Relaxed structures from a DFT study of interstitial O near the interface of SiO2 on Si0.5Ge0.5(001) strained to Si

They can include metastable forms and reference structures, such as a clean host or a free molecule. Learned potentials proposed many of the starting structures, and made any amorphous part.

A periodic cell (Ge44H6O70Si89, charge -2), relaxed in r2SCAN:
209
Lattice="10.8886 0 0 0 10.8886 0 0.5626 0.159 30.5215" pbc="T T T"
O 2.862 8.161 0.12
O 8.375 2.669 0.238
Si 4.397 4.143 0.627
Si 1.692 7.085 0.582
Si 3.934 9.321 0.621
Si 1.316 1.244 0.703
Si 9.141 9.101 0.743
Si 7.282 1.542 0.758
Si 9.438 3.784 0.84
Si 7.498 7.352 0.755
Si 2.799 5.394 1.86
Ge 5.617 8.232 1.938
Ge 5.719 2.798 2.044
Si 8.307 5.498 1.993
Ge 0.14 8.228 1.959
Si 2.811 10.881 1.995
Si 8.28 10.823 2.11
Ge 0.099 2.635 2.17
Ge 4.2 6.768 3.303
Ge 4.215 1.39 3.358
Si 1.529 4.087 3.39
Ge 9.711 6.792 3.425
Si 1.489 9.557 3.424
Si 7.016 4.164 3.471
Si 6.876 9.56 3.478
Ge 9.614 1.27 3.558
Si 2.873 8.182 4.742
Si 2.884 2.771 4.785
Ge 5.554 5.441 4.83
Si 8.305 8.199 4.785
Si 8.316 2.772 4.857
Ge 0.171 5.401 4.853
Ge 0.146 10.816 4.921
Ge 5.532 10.904 4.872
Ge 1.548 1.389 6.222
Si 4.189 4.092 6.233
Ge 1.565 6.828 6.218
Ge 6.976 6.836 6.216
Si 4.154 9.515 6.22
Ge 6.958 1.406 6.255
Si 9.662 4.073 6.262
Si 9.609 9.495 6.262
Si 2.869 5.431 7.643
Si 8.301 5.425 7.62
Ge 0.141 8.188 7.64
Ge 5.584 8.222 7.633
Si 2.837 10.862 7.628
Si 8.293 10.874 7.641
Ge 0.158 2.744 7.667
Ge 5.575 2.788 7.663
Ge 4.174 1.367 9.022
Ge 9.642 6.792 9.034
Ge 9.634 1.35 9.072
Si 1.542 4.092 9.052
Si 6.983 4.115 9.059
Ge 4.211 6.817 9.057
Si 1.504 9.544 9.05
Si 6.953 9.563 9.055
Ge 11.037 5.412 10.441
Si 2.857 8.218 10.436
Si 8.306 8.2 10.415
Ge 5.571 10.919 10.447
Si 2.874 2.754 10.454
Si 8.298 2.765 10.461
Ge 5.607 5.435 10.487
Ge 11.012 10.841 10.5
Ge 1.548 6.8 11.837
Si 4.17 9.594 11.829
Ge 1.544 1.377 11.873
Ge 6.952 1.4 11.89
Si 4.225 4.07 11.876
Si 9.652 4.097 11.851
Ge 7.003 6.843 11.89
Si 9.602 9.482 11.871
Si 2.913 5.427 13.244
Ge 10.986 8.104 13.25
Ge 5.552 8.269 13.205
Si 8.242 10.829 13.248
Ge 11.051 2.792 13.25
Si 8.325 5.403 13.286
Si 2.882 10.9 13.311
Ge 5.574 2.791 13.374
Ge 9.607 1.369 14.53
Si 1.6 4.096 14.645
Ge 4.255 6.854 14.63
Si 1.488 9.497 14.557
Si 6.846 9.568 14.683
Ge 4.167 1.414 14.827
Si 6.973 4.181 14.765
Ge 9.627 6.725 14.763
O 9.603 9.529 14.982
Si 10.769 10.622 15.793
Si 2.795 8.191 15.949
Si 8.546 8.53 15.928
Si 8.332 2.711 15.992
Ge 11.106 5.35 16.094
Ge 5.807 5.763 16.14
Si 3.005 3.004 16.223
Ge 5.574 10.893 16.207
O 1.028 0.828 16.486
Si 10.075 3.575 17.276
Si 7.272 1.196 17.446
Si 4.187 4.658 17.356
Si 1.768 6.624 17.364
Si 3.977 9.564 17.398
Si 0.781 1.906 17.642
Si 9.438 9.848 17.606
O 2.264 2.602 17.681
Ge 7.078 7.265 17.683
O 3.002 5.676 17.907
O 8.351 0.131 18.078
H 3.048 10.476 18.126
H 9.706 3.99 18.645
O 6.69 2.062 18.71
O 4.946 4.064 18.68
O 1.027 7.293 18.665
Si 5.393 8.471 18.865
O 0.364 1.136 19.025
O 9.891 9.047 18.991
Si 6.267 3.466 19.38
O 7.524 4.492 19.437
O 9.582 6.413 19.538
Si 10.6 7.68 19.517
Si 7.966 6.069 19.629
O 5.962 9.784 19.738
O 4.752 7.495 20.055
Si 10.952 1.175 20.596
O 5.819 3.152 20.898
O 9.362 1.109 20.977
O 11.112 8.057 21.026
O 0.669 2.553 21.168
Si 5.668 10.363 21.212
O 4.704 0.771 21.279
O 7.725 6.337 21.256
O 0.74 10.735 21.264
O 3.25 2.905 21.561
Si 4.563 7.654 21.646
Si 4.733 2.321 21.737
O 1.598 4.933 21.883
Si 10.983 9.398 21.917
O 7.07 10.823 21.861
O 3.035 7.258 22.018
Si 8.625 0.203 22.105
Si 1.767 3.31 22.059
O 4.932 9.183 22.067
O 9.405 9.677 22.198
O 5.5 6.659 22.514
Si 7.007 6.108 22.676
Si 2.325 6.044 22.805
O 7.002 4.548 23.155
O 5.237 2.495 23.278
O 0.833 9.154 23.337
O 8.75 0.964 23.529
O 1.472 2.834 23.579
O 3.466 5.213 23.608
O 1.33 6.64 23.931
O 7.687 6.958 23.891
Si 6.221 3.486 24.098
H 1.948 3.25 24.304
Si 0.676 8.016 24.464
O 10.022 7.719 24.756
Si 8.116 1.204 24.98
O 7.229 2.558 24.962
Si 3.932 5.109 25.136
O 5.344 4.341 25.166
Si 8.583 7.203 25.204
O 7.221 10.795 25.419
O 2.759 4.215 25.823
O 4.064 6.57 25.809
O 1.357 8.517 25.83
O 9.352 1.431 26.005
O 8.726 5.798 26.022
O 7.977 8.353 26.188
O 5.459 8.83 26.193
H 2.797 10.55 26.304
Si 6.906 9.549 26.413
O 0.79 2.675 26.665
Si 4.573 7.657 26.896
Si 2.147 9.393 26.93
Si 10.182 2.222 27.134
Si 2.063 3.557 27.119
O 9.387 3.599 27.485
Si 8.996 5.178 27.491
O 3.287 8.396 27.554
O 3.16 2.611 27.831
O 5.325 4.157 27.912
O 6.934 10.168 27.918
O 5.452 6.836 27.994
O 1.658 4.759 28.109
O 1.115 9.936 28.056
O 5.418 1.456 28.238
O 10.221 6.027 28.166
O 7.639 5.346 28.35
O 10.371 1.169 28.358
Si 4.607 2.826 28.515
Si 6.051 5.452 28.593
Si 6.182 0.231 28.991
Si 0.605 5.534 29.054
Si 11.039 10.753 29.07
O 9.924 9.741 29.679
O 1.419 6.735 29.766
H 7.761 7.289 29.843
O 5.108 10.22 29.806
O 7.268 0.916 29.963
O 4.453 3.13 30.098
O 10.911 4.481 30.117
H 2.443 2.303 30.22
O 5.759 5.394 30.191
O 0.972 0.331 30.373

A periodic cell (Ge44H6O70Si89, charge -1, net moment 1 μB), relaxed in r2SCAN:
209
Lattice="10.8886 0 0 0 10.8886 0 0.5626 0.159 30.5215" pbc="T T T"
O 2.871 8.157 0.117
O 8.39 2.666 0.242
Si 4.405 4.142 0.643
Si 1.7 7.087 0.588
Si 3.937 9.318 0.629
Si 1.326 1.247 0.718
Si 9.139 9.102 0.742
Si 7.294 1.546 0.769
Si 9.452 3.781 0.847
Si 7.506 7.352 0.761
Si 2.802 5.391 1.863
Ge 5.625 8.231 1.939
Si 8.315 5.492 1.989
Ge 0.141 8.23 1.953
Si 2.814 10.872 2
Ge 5.73 2.797 2.053
Si 8.284 10.814 2.111
Ge 0.11 2.633 2.181
Ge 4.212 6.759 3.299
Ge 4.223 1.383 3.355
Si 1.545 4.078 3.392
Ge 9.718 6.788 3.421
Si 1.498 9.54 3.421
Si 7.035 4.155 3.47
Si 6.889 9.548 3.479
Ge 9.62 1.258 3.558
Si 2.883 8.168 4.726
Si 2.895 2.76 4.778
Si 8.326 2.763 4.847
Ge 0.177 5.386 4.843
Ge 5.564 5.421 4.821
Si 8.313 8.19 4.779
Ge 0.149 10.79 4.914
Ge 5.538 10.887 4.863
Ge 1.562 1.36 6.203
Ge 6.973 1.387 6.239
Si 4.202 4.071 6.229
Si 9.671 4.054 6.249
Ge 1.584 6.806 6.201
Ge 6.993 6.811 6.207
Si 4.161 9.492 6.205
Si 9.613 9.475 6.263
Ge 0.166 2.717 7.633
Ge 5.592 2.766 7.647
Si 2.874 5.403 7.624
Si 8.306 5.39 7.603
Ge 0.161 8.164 7.619
Ge 5.59 8.201 7.607
Si 2.846 10.83 7.606
Si 8.289 10.851 7.627
Ge 4.186 1.333 8.993
Ge 9.63 1.344 9.046
Si 1.562 4.039 9.016
Si 6.997 4.085 9.049
Ge 4.216 6.796 9.033
Ge 9.661 6.755 9.003
Si 1.524 9.514 9.031
Si 6.96 9.527 9.034
Si 2.897 2.72 10.421
Ge 11.032 5.325 10.395
Si 2.871 8.194 10.425
Si 8.32 8.161 10.367
Ge 11.025 10.834 10.445
Ge 5.554 10.859 10.423
Si 8.311 2.748 10.464
Ge 5.611 5.406 10.455
Ge 1.552 1.348 11.83
Si 4.241 4.033 11.839
Ge 1.575 6.694 11.757
Ge 7.03 6.805 11.84
Si 9.616 9.467 11.793
Si 4.17 9.554 11.849
Ge 6.923 1.369 11.851
Si 9.662 4.069 11.879
Ge 11.005 8.042 13.083
Ge 11.082 2.739 13.249
Si 2.933 5.368 13.219
Ge 5.625 8.243 13.178
Si 8.23 10.782 13.16
Si 8.343 5.423 13.295
Si 2.852 10.884 13.298
Ge 5.58 2.774 13.36
Si 1.62 9.227 14.416
Ge 9.571 1.288 14.471
Ge 4.382 6.745 14.563
Si 1.593 4.086 14.652
Ge 9.648 6.838 14.73
Si 6.92 9.553 14.68
Ge 4.138 1.413 14.801
Si 7.035 4.119 14.753
O 0.518 9.59 15.585
Si 2.947 8.049 15.874
Si 8.366 2.639 15.997
Ge 11.104 5.417 16.05
Ge 5.854 5.664 16.149
Si 8.292 8.299 16.112
Ge 5.571 10.902 16.143
Si 10.65 10.91 16.102
Si 3.025 3.023 16.228
O 0.961 1.001 16.591
Si 10.049 3.677 17.257
Si 1.796 6.626 17.33
Si 3.962 9.564 17.297
Si 4.192 4.658 17.391
Si 7.185 1.203 17.451
Si 9.246 9.863 17.568
O 2.313 2.677 17.732
Si 0.791 2.105 17.766
Ge 6.944 7.208 17.768
O 3.001 5.671 17.919
H 2.958 10.47 17.924
O 8.121 10.918 18.131
H 9.576 4.1 18.584
O 1.044 7.343 18.597
O 6.646 2.115 18.688
O 4.923 4.117 18.746
O 9.865 9.034 18.846
Si 5.307 8.563 18.878
O 11.23 1.279 19.087
Si 6.244 3.493 19.421
Si 10.614 7.716 19.446
O 7.502 4.525 19.465
O 9.602 6.436 19.482
Si 8.008 6.073 19.664
O 5.86 9.869 19.733
O 4.744 7.531 20.041
Si 10.924 1.251 20.665
O 5.824 3.14 20.927
O 11.101 8.134 20.937
O 9.33 1.162 21
Si 5.624 10.405 21.242
O 4.654 0.8 21.345
O 0.64 2.612 21.259
O 7.767 6.378 21.262
O 0.714 10.785 21.262
O 3.239 2.958 21.571
Si 4.562 7.666 21.648
Si 4.71 2.357 21.786
O 7.048 10.853 21.839
O 1.585 4.97 21.947
Si 10.961 9.433 21.892
O 3.04 7.265 22.014
Si 8.599 0.226 22.116
Si 1.771 3.352 22.13
O 4.926 9.193 22.073
O 9.376 9.694 22.144
O 5.525 6.668 22.471
Si 7.03 6.131 22.688
Si 2.34 6.076 22.853
O 7.019 4.568 23.141
O 5.221 2.548 23.314
O 0.811 9.162 23.296
O 8.738 0.949 23.547
O 1.521 2.846 23.641
O 3.492 5.247 23.634
O 7.7 6.986 23.891
O 1.363 6.696 23.974
Si 6.238 3.524 24.118
H 2 3.249 24.373
Si 0.678 8.069 24.476
O 10.028 7.752 24.757
Si 8.114 1.215 25.006
O 7.246 2.581 24.956
O 5.385 4.402 25.18
Si 3.949 5.13 25.17
Si 8.592 7.23 25.22
O 7.202 10.819 25.437
O 2.789 4.202 25.831
O 4.051 6.592 25.836
O 1.362 8.628 25.809
O 9.358 1.443 26.011
O 8.737 5.824 26.025
O 7.977 8.381 26.188
O 5.456 8.842 26.213
Si 6.899 9.568 26.435
H 2.842 10.606 26.352
O 0.793 2.686 26.669
Si 4.564 7.677 26.926
Si 2.161 9.452 26.949
Si 10.185 2.239 27.145
Si 2.068 3.564 27.133
O 9.384 3.616 27.476
Si 8.995 5.195 27.499
O 3.272 8.419 27.563
O 3.153 2.617 27.855
O 5.309 4.17 27.922
O 6.939 10.181 27.936
O 5.438 6.85 28.019
O 1.654 4.784 28.093
O 1.12 9.979 28.067
O 5.418 1.464 28.243
O 10.215 6.038 28.184
O 7.627 5.358 28.336
O 10.363 1.192 28.371
Si 4.606 2.831 28.531
Si 6.043 5.461 28.607
Si 6.181 0.244 29.009
Si 0.606 5.541 29.063
Si 11.033 10.777 29.087
O 9.925 9.751 29.679
O 1.424 6.737 29.774
O 5.109 10.227 29.817
H 7.761 7.28 29.852
O 7.267 0.932 29.974
O 4.465 3.128 30.114
O 10.924 4.474 30.119
H 2.459 2.301 30.234
O 5.766 5.393 30.205
O 0.956 0.353 30.394

A periodic cell (Ge44H6O70Si89, charge -2), relaxed in r2SCAN:
209
Lattice="10.8886 0 0 0 10.8886 0 0.5626 0.159 30.5215" pbc="T T T"
O 2.868 8.153 0.102
O 8.391 2.658 0.234
Si 1.699 7.087 0.595
Si 3.931 9.311 0.634
Si 1.331 1.246 0.729
Si 4.402 4.134 0.655
Si 9.131 9.097 0.747
Si 7.294 1.543 0.776
Si 7.504 7.349 0.771
Si 9.447 3.772 0.855
Si 2.796 5.385 1.862
Ge 5.62 8.231 1.94
Si 8.311 5.481 1.989
Ge 0.136 8.229 1.955
Si 2.812 10.863 2.003
Ge 5.731 2.793 2.058
Si 8.28 10.805 2.112
Ge 0.105 2.625 2.185
Ge 4.208 6.754 3.3
Ge 4.221 1.376 3.358
Si 1.544 4.069 3.391
Ge 9.714 6.781 3.422
Si 1.498 9.531 3.422
Si 7.039 4.148 3.473
Si 6.888 9.54 3.481
Ge 9.612 1.251 3.564
Si 2.881 8.162 4.724
Si 2.893 2.754 4.775
Si 8.323 2.76 4.849
Ge 0.174 5.373 4.842
Ge 5.563 5.409 4.82
Si 8.308 8.184 4.774
Ge 0.147 10.778 4.913
Ge 5.536 10.874 4.865
Ge 1.564 1.35 6.202
Ge 6.975 1.376 6.24
Si 4.199 4.06 6.227
Ge 1.586 6.795 6.2
Ge 6.997 6.8 6.207
Si 4.158 9.479 6.207
Si 9.67 4.042 6.254
Si 9.606 9.464 6.26
Ge 0.164 2.704 7.631
Ge 5.59 2.76 7.642
Si 2.871 5.387 7.619
Si 8.305 5.376 7.599
Ge 0.161 8.158 7.61
Ge 5.589 8.191 7.603
Si 2.845 10.816 7.603
Si 8.284 10.834 7.62
Ge 4.185 1.323 8.99
Ge 9.623 1.329 9.043
Si 1.565 4.023 9.012
Si 6.999 4.072 9.046
Ge 9.66 6.748 8.996
Ge 4.212 6.783 9.03
Si 1.527 9.5 9.026
Si 6.963 9.512 9.029
Si 2.898 2.71 10.418
Ge 11.031 5.311 10.386
Ge 5.611 5.389 10.45
Si 2.869 8.182 10.421
Si 8.322 8.152 10.361
Ge 5.552 10.836 10.413
Ge 11.025 10.816 10.44
Si 8.309 2.735 10.459
Ge 1.556 1.332 11.823
Ge 6.926 1.345 11.841
Si 4.244 4.017 11.838
Ge 1.579 6.676 11.752
Ge 7.034 6.792 11.832
Si 4.162 9.541 11.842
Si 9.618 9.451 11.792
Si 9.659 4.057 11.869
Ge 11.01 8.025 13.076
Ge 11.086 2.733 13.235
Si 2.938 5.353 13.215
Ge 5.63 8.24 13.166
Si 8.236 10.767 13.156
Si 8.34 5.406 13.286
Si 2.85 10.866 13.292
Ge 5.582 2.755 13.354
Si 1.619 9.213 14.412
Ge 9.577 1.28 14.465
Si 1.599 4.072 14.646
Ge 4.384 6.741 14.556
Si 7.034 4.105 14.747
Ge 9.647 6.819 14.722
Si 6.926 9.542 14.678
Ge 4.137 1.397 14.797
O 0.511 9.574 15.579
Si 2.95 8.04 15.874
Si 8.368 2.627 15.99
Ge 11.11 5.404 16.043
Ge 5.856 5.652 16.14
Si 8.296 8.286 16.106
Ge 5.579 10.891 16.139
Si 10.648 10.896 16.096
Si 3.028 3.011 16.22
O 0.964 0.972 16.604
Si 10.053 3.664 17.247
Si 1.803 6.611 17.326
Si 3.969 9.554 17.293
Si 7.196 1.187 17.445
Si 4.194 4.646 17.38
Si 9.246 9.847 17.562
O 2.317 2.662 17.728
Si 0.795 2.094 17.759
Ge 6.945 7.196 17.761
O 3.006 5.658 17.926
H 2.972 10.457 17.938
O 8.129 10.906 18.142
H 9.588 4.083 18.58
O 1.049 7.325 18.599
O 6.658 2.1 18.691
O 4.927 4.101 18.738
O 9.868 9.022 18.848
Si 5.314 8.553 18.872
O 11.238 1.282 19.096
Si 6.248 3.479 19.411
Si 10.615 7.703 19.44
O 7.504 4.513 19.471
O 9.603 6.423 19.486
Si 8.006 6.065 19.656
O 5.864 9.857 19.738
O 4.747 7.525 20.042
Si 10.923 1.243 20.667
O 5.822 3.129 20.921
O 11.101 8.12 20.936
O 9.328 1.153 21.002
Si 5.623 10.396 21.242
O 4.651 0.791 21.348
O 0.634 2.598 21.283
O 7.767 6.371 21.259
O 0.71 10.774 21.263
O 3.237 2.949 21.574
Si 4.564 7.659 21.646
Si 4.71 2.349 21.78
O 7.043 10.847 21.848
Si 10.956 9.42 21.886
O 1.583 4.96 21.953
O 3.042 7.255 22.015
Si 8.597 0.216 22.114
Si 1.771 3.343 22.139
O 4.923 9.186 22.078
O 9.371 9.682 22.139
O 5.525 6.663 22.475
Si 7.031 6.126 22.684
Si 2.342 6.068 22.855
O 7.02 4.562 23.14
O 5.222 2.542 23.309
O 0.803 9.152 23.293
O 8.742 0.934 23.548
O 3.492 5.238 23.637
O 1.531 2.845 23.654
O 7.702 6.979 23.89
O 1.364 6.689 23.975
Si 6.239 3.517 24.114
H 2.005 3.259 24.384
Si 0.677 8.062 24.476
O 10.028 7.74 24.76
O 7.248 2.573 24.948
Si 8.118 1.207 25.005
O 5.385 4.391 25.178
Si 3.951 5.124 25.174
Si 8.59 7.223 25.222
O 7.204 10.814 25.44
O 2.789 4.202 25.837
O 4.059 6.587 25.831
O 1.362 8.626 25.805
O 9.364 1.441 26.004
O 8.732 5.817 26.026
O 7.978 8.378 26.186
O 5.458 8.837 26.215
H 2.845 10.597 26.35
Si 6.9 9.565 26.442
O 0.793 2.687 26.671
Si 4.566 7.671 26.929
Si 2.16 9.447 26.95
Si 10.185 2.235 27.146
Si 2.067 3.563 27.141
O 9.38 3.61 27.47
Si 8.994 5.189 27.503
O 3.27 8.41 27.558
O 3.155 2.613 27.855
O 5.309 4.165 27.919
O 6.938 10.178 27.939
O 5.439 6.842 28.017
O 1.653 4.781 28.098
O 1.117 9.978 28.061
O 5.416 1.456 28.236
O 10.218 6.031 28.178
O 7.625 5.351 28.336
O 10.361 1.184 28.365
Si 4.609 2.825 28.535
Si 6.041 5.453 28.614
Si 6.178 0.241 29.016
Si 0.603 5.538 29.073
Si 11.034 10.773 29.091
O 9.929 9.746 29.679
O 1.42 6.736 29.774
O 5.104 10.222 29.815
H 7.753 7.273 29.862
O 7.262 0.938 29.972
O 4.472 3.121 30.114
O 10.914 4.469 30.118
H 2.466 2.304 30.248
O 5.76 5.385 30.207
O 0.965 0.36 30.384

A periodic cell (Ge44H6O70Si89, charge +1, net moment 1 μB), relaxed in r2SCAN:
209
Lattice="10.8886 0 0 0 10.8886 0 0.5626 0.159 30.5215" pbc="T T T"
O 2.833 8.122 0.133
O 8.365 2.626 0.245
Si 4.358 4.107 0.63
Si 1.663 7.045 0.567
Si 3.903 9.287 0.604
Si 1.274 1.201 0.701
Si 7.461 7.301 0.708
Si 9.096 9.058 0.686
Si 7.261 1.511 0.75
Si 9.44 3.743 0.806
Si 2.764 5.357 1.86
Si 8.278 5.449 1.948
Ge 0.087 8.184 1.926
Ge 5.59 8.181 1.905
Ge 5.681 2.745 2.031
Si 2.772 10.83 1.985
Si 8.252 10.766 2.085
Ge 0.093 2.612 2.166
Ge 4.184 1.331 3.331
Ge 4.176 6.722 3.267
Si 1.505 4.048 3.384
Si 6.992 4.106 3.424
Ge 9.672 6.735 3.386
Si 1.446 9.494 3.385
Si 6.846 9.497 3.444
Ge 9.6 1.213 3.507
Si 2.832 8.114 4.708
Si 2.849 2.703 4.765
Si 8.282 2.699 4.813
Ge 0.123 5.344 4.828
Ge 5.519 5.374 4.782
Si 8.257 8.12 4.76
Ge 5.492 10.832 4.838
Ge 0.103 10.742 4.891
Ge 1.506 1.308 6.176
Ge 6.926 1.325 6.201
Si 4.163 4.026 6.184
Si 9.619 3.994 6.213
Ge 6.922 6.743 6.178
Ge 1.525 6.758 6.176
Si 4.111 9.441 6.173
Si 9.566 9.415 6.216
Ge 5.542 2.706 7.611
Ge 10.995 2.655 7.622
Si 8.241 5.319 7.58
Si 2.829 5.352 7.596
Ge 5.515 8.123 7.59
Ge 10.981 8.101 7.601
Si 2.788 10.774 7.588
Si 8.244 10.781 7.599
Ge 4.136 1.285 8.944
Ge 9.595 1.247 9.016
Si 1.502 4 8.979
Si 6.938 4.001 9.029
Ge 4.143 6.731 9.026
Ge 9.581 6.689 8.962
Si 6.901 9.447 8.983
Si 1.448 9.457 9.001
Si 8.249 2.615 10.433
Si 2.831 2.657 10.379
Ge 5.555 5.341 10.437
Ge 10.961 5.29 10.358
Si 2.759 8.12 10.415
Si 8.242 8.078 10.353
Ge 5.497 10.79 10.356
Ge 10.975 10.757 10.469
Ge 6.87 1.22 11.815
Ge 1.523 1.294 11.819
Si 9.633 3.944 11.779
Si 4.163 3.968 11.787
Ge 1.403 6.69 11.775
Ge 6.956 6.733 11.837
Si 9.541 9.371 11.786
Si 4.089 9.513 11.757
Si 2.783 5.305 13.118
Ge 5.488 8.204 13.111
Ge 5.507 2.629 13.243
Ge 11.024 2.657 13.238
Si 8.321 5.264 13.18
Ge 10.85 7.999 13.228
Si 8.159 10.636 13.186
Si 2.837 10.824 13.279
Ge 9.546 1.164 14.441
Ge 4.115 6.747 14.411
Si 1.427 9.368 14.474
Si 1.545 4.037 14.628
Si 6.966 3.955 14.558
Si 6.825 9.359 14.698
Ge 4.183 1.311 14.795
Ge 9.515 6.595 14.762
Ge 5.837 5.687 15.725
Si 10.8 10.55 15.739
Si 8.354 2.582 15.909
Si 7.521 7.399 15.898
Si 2.791 8.102 15.868
Si 3.072 2.997 16.146
Ge 11.105 5.336 16.133
Ge 5.654 10.844 16.214
O 9.79 9.537 16.555
O 0.792 0.543 16.767
Si 10.066 3.503 17.217
Si 4.325 4.713 17.275
Si 3.988 9.5 17.285
Si 1.825 6.615 17.381
Si 7.335 1.219 17.509
O 2.283 2.471 17.514
Si 0.779 1.86 17.709
O 3.104 5.674 17.814
Si 9.045 9.559 18.023
H 3.021 10.409 17.962
O 8.427 0.18 18.185
Ge 7.449 7.856 18.225
H 9.569 3.883 18.556
O 5.118 4.193 18.586
O 6.865 2.236 18.695
O 1.23 7.31 18.732
Si 5.368 8.686 18.946
O 10.197 9.139 19.098
O 0.494 1.276 19.174
Si 6.403 3.63 19.384
O 7.596 4.748 19.425
O 9.833 6.475 19.648
Si 10.862 7.747 19.654
O 5.682 10.109 19.712
Si 8.217 6.221 19.813
O 4.845 7.621 20.082
Si 11.048 1.302 20.743
O 5.913 3.293 20.873
O 9.448 1.206 21.041
O 0.462 8.169 21.139
O 0.726 2.705 21.271
Si 5.648 10.536 21.273
O 7.954 6.43 21.404
O 0.844 10.867 21.407
O 4.743 0.958 21.452
O 3.335 3.136 21.493
Si 4.658 7.756 21.694
O 7.156 10.855 21.724
Si 4.796 2.539 21.772
O 1.646 5.075 21.98
Si 11.094 9.511 22.03
Si 8.679 0.252 22.113
Si 1.868 3.456 22.116
O 3.143 7.348 22.061
O 5.006 9.292 22.101
O 9.487 9.733 22.173
O 5.634 6.747 22.484
Si 7.127 6.218 22.78
Si 2.422 6.163 22.89
O 7.13 4.662 23.245
O 5.273 2.74 23.302
O 0.852 9.275 23.485
O 8.712 0.973 23.55
O 1.684 2.885 23.61
O 3.571 5.316 23.663
O 1.462 6.779 24.023
O 7.731 7.108 23.984
Si 6.303 3.622 24.179
H 2.164 3.278 24.346
Si 0.741 8.103 24.588
O 10.104 7.715 24.856
Si 8.1 1.223 25.012
O 7.253 2.605 24.999
O 5.446 4.488 25.25
Si 3.982 5.162 25.207
Si 8.643 7.27 25.305
O 7.185 10.827 25.439
O 2.833 4.183 25.82
O 4.008 6.6 25.926
O 9.347 1.411 26.024
O 1.398 8.602 25.959
O 8.7 5.836 26.075
O 5.512 8.792 26.197
O 8.065 8.438 26.274
Si 6.921 9.572 26.438
H 2.85 10.639 26.406
O 0.783 2.671 26.619
Si 4.599 7.685 26.967
Si 2.219 9.475 27.037
Si 10.189 2.221 27.128
Si 2.052 3.551 27.085
O 9.397 3.597 27.482
Si 8.969 5.164 27.52
O 3.367 8.485 27.65
O 3.102 2.597 27.855
O 5.251 4.164 27.947
O 6.906 10.183 27.942
O 1.616 4.774 28.037
O 5.474 6.846 28.057
O 10.166 6.022 28.232
O 1.2 9.994 28.188
O 5.374 1.461 28.257
O 10.388 1.186 28.372
O 7.608 5.27 28.382
Si 4.547 2.819 28.529
Si 6.026 5.431 28.621
Si 6.136 0.234 28.995
Si 0.586 5.503 29.035
Si 11.009 10.763 29.104
O 9.881 9.71 29.636
O 1.411 6.692 29.759
H 7.714 7.234 29.802
O 5.069 10.215 29.816
O 7.229 0.902 29.973
H 2.398 2.177 30.15
O 4.38 3.106 30.12
O 10.943 4.418 30.105
O 5.739 5.358 30.228
O 0.802 0.317 30.503
